Computed values

## Hg6Si2O7 in C2/m, monoclinic
r²SCAN+rVV10 results
bulk modulus: 76 GPa

## In2Ag7Mg3(100) surface in I4/mmm, tetragonal
RPBE results
adsorption energy of H by RPBE: 0.26 eV